ruthenium cobalt nickel silicide (RuCoNiSi6) in Imm2, #44 by DFT-r2SCAN -> D(E) averaged from about 0.2 eV below to about 0.2 eV above EF 0.342 states/eV per atom
Cu2InGaO4 in P-3m1 by PBE+D3 (remark: without LO-TO splitting) -> top zone-centre optical mode 703 cm^-1